First-principles data

substitutional Si on the B site next to V_N in suspended monolayer h-BN; DFT-HSE06 (remark: such values missed their lab check); (2+/+) defect level above the top of the valence band: -1.12 eV; CTL (+2/+1) w.r.t. vacuum: -7.69 eV; (+/0) defect level above the top of the valence band: 1.04 eV; CTL (+1/0) w.r.t. vacuum: -5.53 eV; (0/-) defect level above the top of the valence band: 4.87 eV; CTL (0/-1) w.r.t. vacuum: -1.70 eV
gas-phase reaction AlCl2(OEt) → AlCl(OEt) + Cl; ωB97M-V//PBE0-D3(BJ) (remark: not checked against measurements); BDE at 298 K: 497.9 kJ mol⁻¹; ΔG (298 K, 1 bar): 458 kJ mol⁻¹; ΔG (500 K, 1 bar): 430 kJ mol⁻¹; ΔG (700 K, 1 bar): 402 kJ mol⁻¹
clean Cu(111) surface, Cl atom (bonded to 3 Cu of the surface; one of 3 alike) of reacted AsCl3 (split into As (on Cu) and 3 × Cl (on Cu)), coverage 1.14 per nm²; RPBE ΔSCF on r2SCAN+rVV10 geometries (remark: not checked against measurements; other products may be lower); ΔE_B(Cl 2p3/2) relative to As-bonded Cl in AsCl3 gas with the surface's pre-adsorption work function added: -2.94 eV
Ti-doped polar orthorhombic HfO2 (Pca2₁) with Ti on 12.5% of cation sites, (001) film at +2% biaxial strain, one quasi-random Hf28Ti4O64 cell, single domain, axis 1 the long one and 3 along the polarization as counted from fluorite; r2SCAN+rVV10 (remark: not checked against measurements); substrate-clamped piezoelectric constant d33,f in the out-of-plane direction: -9.00 pm/V
CO adsorbed on Rh(211) precovered with 15.0 O per nm², 1.07 nm² cell; rev-vdW-DF2 (remark: this method missed its lab check on clean surfaces; an adsorbed state may be short-lived; the search may have missed a lower arrangement of the layer); adsorption energy E_ads (negative = bound): -1.04 eV; ΔE_ads relative to the clean surface (positive = weaker adsorption): 1.13 eV
amorphous InGaZnO_x (In/Ga/Zn molar ratio 10/1/1), O atom (bonded to 3 In; 1.95 Å from the defect) at interstitial H (charge +1; as a hydroxyl; nearest metals In at 2.5 Å, In at 2.7 Å, Zn at 2.7 Å, In at 2.9 Å and In at 3.1 Å); HSE06 on r2SCAN geometries (remark: such values missed their lab check; a learned potential made the glass); ¹⁷O quadrupole coupling constant (C_Q): 3.31 MHz
hexagonal gallium(III) nitride, native N interstitial, charge 0, spin 1/2, about Cs symmetry, nucleus: Ga with 4 N at 1.90 to 1.93 Å, 1.9 Å from the atom with the most spin; DD-PBE0 on HSE06 geometries; ⁶⁹Ga quadrupolar coupling constant C_Q: 13.6 MHz; Voronoi spin population of the atom: 0.005 electrons
monoclinic tungsten diphosphide, r2SCAN structure, axes b < c < a; r2SCAN+SOC + Boltzmann transport with a constant relaxation time (remark: the same calculation in r2SCAN missed its lab check on Hall coefficients for a constant mean free path; a component's sign depends on the scattering that is assumed; so anisotropic that a polycrystal's value can lie far from the mean); ordinary ⟨R_H⟩ (295 K, B → 0, orientation average): -6.43 ×10⁻¹⁰ m³/C
amorphous InGaZnO_x (In/Ga/Zn molar ratio 2/1/2), 28 In atoms, defect-free, quenched sample 4; LAK on r2SCAN geometries (remark: such values missed their lab check, which had only other elements; a learned potential made the glass); mean absolute ¹¹⁵In quadrupolar coupling constant C_Q over all sites: 189 MHz; mean absolute ¹¹⁵In quadrupolar coupling constant C_Q over the 14 sites coordinated by 5 O atoms: 199 MHz; mean absolute ¹¹⁵In quadrupolar coupling constant C_Q over the 13 sites coordinated by 6 O atoms: 179 MHz
gaseous VBr3, name: vanadium tribromide; CCSD(T)//ωB97X-D3(BJ) (remark: not checked against measurements; a large triples correction); ionisation energy (vertical): 8.82 eV; adiabatic ionization energy: 8.64 eV
C40 moly disilicide, H in an interstitial position; DD-RSH-CAM; closest hydrogen–silicon distance, charge state +1: 1.81 Å
hydroxylated m-ZrO2(-111) with 4.5 bridging OH/nm², reaction O-[C3H9Si]* + MoCl5 → O-MoCl4* + [C3H9Si]Cl at a full inhibitor layer of (dimethylamino)trimethylsilane (bound by SiMe3(NMe2) + H* → SiC3H9* + C2H7N; 3.0 per nm²), 1.33 nm² cell, gas at 10 Pa; transition-state theory on optB88-vdW//r2SCAN+rVV10 (remark: not checked against measurements; a higher saddle may lie on the way; a surface atom is drawn up, over an unknown barrier; an unconfirmed saddle; other bonds change too; with estimated vibrations); base-10 logarithm of the per-site net rate in s⁻¹ at 250 °C, assuming no competing reactions: -2.6; base-10 logarithm of the per-site net rate in s⁻¹ at 400 °C, assuming no competing reactions: -2.2; base-10 logarithm of the per-site net rate in s⁻¹ at 550 °C, assuming no competing reactions: -1.9
rock-salt AlN co-doped with 16.7 at.% Zn and 8.33 at.% V (cation basis), stress-free, one quasi-random Al36Zn8V4N48 cell; DFT (LDA) (remark: not checked against measurements); a-axis length: 4.069 Å
otherwise H-terminated Si(001)-(2×1), reaction SiH2Br2(g) → SiH2Br* + Br* (dissociative adsorption) at the two atoms of one dimer (bare Si and bare Si), 2.36 nm² cell; HSE06-D3(BJ)//r2SCAN+rVV10 with a ωB97M-V cluster correction (remark: r2SCAN+rVV10 missed its lab check on barriers); reaction barrier with respect to the adsorbed initial state: 0.06 eV; transition state energy E_TS referenced to the non-interacting reactants: -0.56 eV; energy barrier in the reverse direction: 2.14 eV; overall activation energy (maximum energy increase from any state to any later state): 0.06 eV
low-density a-InGaZnO4 (ρ = 5.24 g/cm³), H atom (neighbours In at 1.73 Å (which has 4 O); nearest O at 2.83 and 2.94 Å) at interstitial H (charge -1; as H on metal; nearest metals In at 1.7 Å, Ga at 3.1 Å, Ga at 3.5 Å, Zn at 3.7 Å and Ga at 3.7 Å); HSE06 on r2SCAN geometries (remark: such values missed their lab check, which had only other elements; a learned potential made the glass; usually not the lowest form at this charge); C_Q (e²qQ/h) of ²H: 0.058 MHz; quadrupolar asymmetry: 0.07
alpha-ThSi2-type lanthanum disilicide (I41/amd); TASK (remark: not checked against measurements); total Fermi surface area, summed over both spins: 20.2 Å⁻²; v_F (Fermi-surface average): 8.27 ×10⁵ m/s; g(E_F), electronic density of states per atom at the Fermi level: 0.370 states/(eV atom)
sapphire (aluminium oxide), C in an interstitial position, net spin 1 μB at charge +1 and 0 μB at charge 0, in a metastable form at charge +1; DFT-HSE06 (remark: one charge is never the lowest (negative U); such values missed their lab check); emission FWHM at 0 K for electron capture in charge state +1: 0.84 eV; emission bandwidth at 0 K for hole capture by a center of charge 0: 0.79 eV
WC (P-6m2), free-standing 0.51 nm thick (10-10) film, 4 atomic layers, unlike faces with the top one C-terminated; DFT-r2SCAN (remark: not checked against measurements; magnetic here, unlike the bulk, perhaps spuriously); energy per atom relative to the bulk crystal at 0 K: 1.018 eV atom⁻¹; (E − E_bulk)/A at 0 K (A the nominal surface area): 3.94 J m⁻²
2H-molybdenum(IV) telluride, P incorporated on the Mo sublattice; DFT-HSE06 (remark: a charge may not be stable; this method missed its lab check); (-/2-) defect level above the top of the valence band: 1.19 eV; (-/2-) defect level below the bottom of the conduction band: 0.02 eV
gaseous AlMe2I, name: iododimethylaluminium; B2GP-PLYP-D3(BJ)//ωB97X-D3(BJ); ionisation energy (vertical): 9.37 eV; adiabatic ionization energy: 9.02 eV
reaction ZrClI(g) → ZrI(g) + Cl(g); r2SCAN-D4//ωB97X-D3(BJ) (remark: not checked against measurements; a ground state's spin is unsure); bond dissociation energy at 0 K: 5.25 eV
As in place of one Ir atom 4.6 Å below the stepped Ir(211) surface; RPBE on rescaled rev-vdW-DF2 geometries (remark: the same calculation in rev-vdW-DF2 missed its lab check on pure metals); ΔE for host + AsH3(g) → host with As in place of one Ir + 3/2 H2(g) + Ir(s): 1.21 eV
bare (110) face of RuAl, C atom (bonded to 3 H and N; one of 2 alike) of intact adsorbed SiH3(NMe2), coverage 1.00 per nm²; r2SCAN on r2SCAN+rVV10 geometries (remark: at best metastable, as a reacted form is lower); C Bader charge (ground state): 0.27 e; Bader charge of C with the core hole (hole charge included): -0.81 e; number of electrons gained by the adsorbate on core-hole formation from Bader analysis, which overestimates the charge transfer: 0.38
a-InGaO (In:Ga = 2:1), In atom (bonded to 6 O; 3.80 Å from the defect) at interstitial H (charge +1; as a hydroxyl; nearest metals In at 2.4 Å, In at 2.6 Å, In at 2.7 Å, In at 2.7 Å and Ga at 2.9 Å); LAK on r2SCAN geometries (remark: such values missed their lab check, which had only other elements; a learned potential made the glass); C_Q (e²qQ/h) of ¹¹⁵In: 205 MHz